DFT results

Crystal & Functional & Remark & Result \\
\hline
dissociation of adsorbed Rh(CH$_2$CHCH$_2$)$_2$ into adsorbed Rh(CH$_2$CHCH$_2$)(CH$_2$CHCH) and H on Rh(111) & harmonic transition-state theory on RPBE//rev-vdW-DF2 & - & log10(k$_f$/s⁻¹) at 200 °C 8.4; log10(k$_f$/s⁻¹) at 300 °C 9.1; log10(k$_f$/s⁻¹) at 400 °C 9.6; 300 °C reverse rate constant per site at unit coverages, log10(k/s⁻¹) 5.7 \\
reaction Ti(CH3CH(CH3)O)(CH3C(CH3)O)* → Ti(CH3CH(CH3)O)* + CH3C(CH3)O* on Al-terminated γ-TiAl(110) & harmonic transition-state theory on rev-vdW-DF2 & this method missed its lab check on barriers & log10(k$_f$/s⁻¹) at 200 °C -3.9; log10(k$_f$/s⁻¹) at 300 °C -1.0; log10(k$_f$/s⁻¹) at 400 °C 1.1; 300 °C reverse rate constant per site at unit coverages, log10(k/s⁻¹) 4.5 \\
dissociation of adsorbed O$_3$ into adsorbed O$_2$ and O on Ir(211) & harmonic transition-state theory on optB88-vdW//rev-vdW-DF2 & the same calculation in rev-vdW-DF2 missed its lab check on barriers; a stray imaginary mode, so a lower structure may lie near; it probably has a faster way to split; no saddle, as the path falls straight to the products & log10(k$_f$/s⁻¹) at 200 °C 12.1; log10(k$_f$/s⁻¹) at 300 °C 12.1; log10(k$_f$/s⁻¹) at 400 °C 12.1 \\
CHNH$_2$* fragmentation step giving NH$_2$* + CH* on an Ru(10-15) slab & harmonic transition-state theory on r2SCAN+rVV10//rev-vdW-DF2 & the same calculation in rev-vdW-DF2 missed its lab check on barriers & log10(k$_f$/s⁻¹) at 200 °C 3.8; log10(k$_f$/s⁻¹) at 300 °C 5.5; log10(k$_f$/s⁻¹) at 400 °C 6.8; 300 °C reverse rate constant per site at unit coverages, log10(k/s⁻¹) -7.1 \\
surface reaction HI(ads) → H(ads) + I(ads) on Mo(111) & harmonic transition-state theory on RPBE//rev-vdW-DF2 & - & log10(k$_f$/s⁻¹) at 200 °C 11.7; log10(k$_f$/s⁻¹) at 300 °C 12.0; log10(k$_f$/s⁻¹) at 400 °C 12.1; 300 °C reverse rate constant per site at unit coverages, log10(k/s⁻¹) -9.2; log₁₀ of the surface reaction probability per collision from the gas phase at 300 °C -1.6 \\
the reaction CH3CH2OH* → CH2CH2OH* + H* on Co(0001) & harmonic transition-state theory on optB88-vdW//rev-vdW-DF2 & the same calculation in rev-vdW-DF2 missed its lab check on barriers & log10(k$_f$/s⁻¹) at 200 °C 3.4; log10(k$_f$/s⁻¹) at 300 °C 4.8; log10(k$_f$/s⁻¹) at 400 °C 5.9; 300 °C reverse rate constant per site at unit coverages, log10(k/s⁻¹) 7.0; log₁₀ of the surface reaction probability per collision from the gas phase at 300 °C -5.6 \\
MoF$_5$* + H* → MoF$_4$* + HF* on the Si-terminated (10-11) surface of hexagonal MoSi$_2$ & harmonic transition-state theory on rev-vdW-DF2 & this method missed its lab check on barriers; the surface itself rearranges & log10 of the forward rate constant in s⁻¹ at 200 °C, per site at unit coverages -3.7; log10 of the forward rate constant in s⁻¹ at 300 °C, per site at unit coverages -0.6; log10 of the forward rate constant in s⁻¹ at 400 °C, per site at unit coverages 1.5; 300 °C reverse rate constant per site at unit coverages, log10(k/s⁻¹) 5.4 \\
SiIN(C(CH$_3$)(NCH(CH$_3$)$_2$))(CH(CH$_3$)$_2$)* → SiN(C(CH$_3$)(NCH(CH$_3$)$_2$))(CH(CH$_3$)$_2$)* + I* on Si-terminated CoSi$_2$(111) & harmonic transition-state theory on RPBE//rev-vdW-DF2 & - & log10(k$_f$/s⁻¹) at 200 °C 6.5; log10(k$_f$/s⁻¹) at 300 °C 7.6; log10(k$_f$/s⁻¹) at 400 °C 8.4; 300 °C reverse rate constant per site at unit coverages, log10(k/s⁻¹) -0.9 \\
*AlI$_4$ → *AlI$_3$ + *I on Al$_3$Ta(110) (Al-terminated) & harmonic transition-state theory on r2SCAN+rVV10//rev-vdW-DF2 & the same calculation in rev-vdW-DF2 missed its lab check on barriers; a bond is so stretched that an adsorbate may be little more than its pieces & log10(k$_f$/s⁻¹) at 200 °C 11.7; log10(k$_f$/s⁻¹) at 300 °C 11.8; log10(k$_f$/s⁻¹) at 400 °C 11.9 \\
conversion of adsorbed CHCHCHCHCHO and adsorbed oxygen into adsorbed CHCHCHCCHO and adsorbed OH on Cu(111) & harmonic transition-state theory on optB88-vdW//rev-vdW-DF2 & the same calculation in rev-vdW-DF2 missed its lab check on barriers & log10 of the forward rate constant in s⁻¹ at 200 °C, per site at unit coverages 4.7; log10 of the forward rate constant in s⁻¹ at 300 °C, per site at unit coverages 6.2; log10 of the forward rate constant in s⁻¹ at 400 °C, per site at unit coverages 7.3; 300 °C reverse rate constant per site at unit coverages, log10(k/s⁻¹) 4.8 \\
aluminum–ligand bond scission Al(N(CH3)2)Cl2* → AlCl2* + N(CH3)2* on Al/Co-terminated CoAl(110) & harmonic transition-state theory on optB88-vdW//rev-vdW-DF2 & the same calculation in rev-vdW-DF2 missed its lab check on barriers & log10(k$_f$/s⁻¹) at 200 °C 6.9; log10(k$_f$/s⁻¹) at 300 °C 7.9; log10(k$_f$/s⁻¹) at 400 °C 8.6; 300 °C reverse rate constant per site at unit coverages, log10(k/s⁻¹) 10.2; log₁₀ of the surface reaction probability per collision from the gas phase at 300 °C 0.0 \\
the reaction Ni(CH3CH(CH2)CH3)Cl* → Ni(CH3C(CH2)CH3)Cl* + H* on Al/Ni-terminated NiAl(110) & harmonic transition-state theory on rev-vdW-DF2 & this method missed its lab check on barriers; the barrier may be too low, as DFT didn't follow the whole path & log10(k$_f$/s⁻¹) at 200 °C 9.3; log10(k$_f$/s⁻¹) at 300 °C 9.9; log10(k$_f$/s⁻¹) at 400 °C 10.4; 300 °C reverse rate constant per site at unit coverages, log10(k/s⁻¹) 6.2 \\